First-principles data

According to HSE06 on r2SCAN geometries, an In atom (bonded to 5 O; to 6 O without the defect; 3.32 Å from the defect) at interstitial H (charge -1; as H on metal; nearest metals Zn at 1.6 Å, In at 1.8 Å, Zn at 3.0 Å, Ga at 3.2 Å and In at 3.3 Å) in amorphous InGaZnO4 (cooled at 270 K/ps) (remark: such values missed their lab check, which had only other elements; a learned potential made the glass; usually not the lowest form at this charge; includes a lasting rearrangement of the glass) has a ¹¹⁵In quadrupole coupling C_Q (eQV_zz/h) of 275 MHz.

At the DFT (r2SCAN) level, Mg at the Σ11 (332)[1-10] symmetric tilt grain boundary in bcc Mo (one solute atom per 0.93 nm²) (remark: not checked against measurements) shows a segregation energy to the free surface, referenced to a substitutional solute in bulk Mo, most favourable site on either fracture surface (negative favours segregation) of -1.87 eV.

At the RPBE//rev-vdW-DF2 level, dissociation of adsorbed Ru(CH2C(CH)CH2) into Ru* and CH2C(CH)CH2* on Ru(0001) (remark: this method puts whole depositions too far uphill) shows a ΔE_rxn (species adsorbed separately) of 0.28 eV.

According to rev-vdW-DF2//r2SCAN+rVV10, HCl adsorbed on α-cristobalite SiO2(101) with 2.4 OSiMe3 and 2.4 OH per nm² (coverage 0.61 per nm², intact) (remark: not checked against measurements; distant slab atoms move, so it may depend on the cell's size; one of several forms of this termination) has an electronic adsorption energy ΔE_ads, exothermic negative of -0.48 eV.

At the DD-r2SCAN level, Se on Si's site next to interstitial H in diamond cubic Si [Fd-3m] (net spin 0 μB at charge +1 and 1 μB at charge 0) (remark: depends on the cell's size; such values missed their lab check) shows a full width at half maximum of the emission band at 0 K for hole capture at charge 0 of 0.07 eV.

At the r2SCAN+rVV10 level, the band of the torsion of OH bonded to Hf (mixed with the Hf-O stretch of OH bonded to Hf; one mode per cell) at the reacting site before the step OH* + aniline → NHPh* + H2O on hydroxylated monoclinic HfO2(-111), with 2.3 terminal OH and 2.3 bridging OH per nm² (1.3 nm² cell) (remark: such values missed their lab check in r2SCAN+rVV10) shows an ω_harm of 533 cm-1.